{"formula": "C4 Cr4 N2 Nb1 Ta1", "sg": "Imm2, no. 44", "xc": "RPA@r2SCAN", "mixing energy relative to NbCr2C2N and TaCr2C2N in the Amm2 structure [meV atom⁻¹]": -1.506}